Simulation summary

Calculations on CeCoGeH(100) surface in P4/nmm (9.9 Å film) with r2SCAN (remark: doubtful: the gap is so narrow that the bands may be crossed or inverted) yield a calculated min. direct gap of 0.049 eV. With HSE06, we obtain for the (11-20) surface of Ba2AgAuAs2 in P-6m2 (9.1 Å film) a calculated min. direct gap of 0.928 eV. With r2SCAN+D3(BJ), we obtain for a 2D form of InGa₂TeSe₂ in Cm (2 layers) a calculated min. direct gap of 1.438 eV. With rev-vdW-DF2, we obtain for the (001) surface of pyrite-type GeN2 in Pa-3 (9.4 Å film) a calculated min. direct gap of 1.466 eV. Calculations on Rb2TeCl2Br4 in I4/m with HSE06 yield a calculated min. direct gap of 3.100 eV. Calculations on Ga₄SiO₈(110) surface in C2/m (8.5 Å film) with HSEsol yield a calculated min. direct gap of 3.903 eV. With HSE06, we obtain for MgGaNO(100) surface in Pca2₁ (8.4 Å film) a calculated min. direct gap of 2.950 eV. With HSE06, we obtain for RbHgTlCl₆(112̄0) surface in P312 (13.6 Å film) a calculated min. direct gap of 3.616 eV. With r2SCAN+D3(BJ)-ATM, we obtain for the (100) surface of In3AsSSe2 in Pmn21 (6.2 Å film) a calculated min. direct gap of 1.470 eV. With HSE12s, we obtain for a 2D form of Sn₂InSbSe₅ in Cmc2₁ (2 layers) a calculated min. direct gap of 1.367 eV. With HSE06, we obtain for InGaAlAs3 in P3m1 a calculated min. direct gap of 0.985 eV. With HSE06, we obtain for MgHgS₂(010) surface in Cm (5.7 Å film) a calculated min. direct gap of 3.155 eV.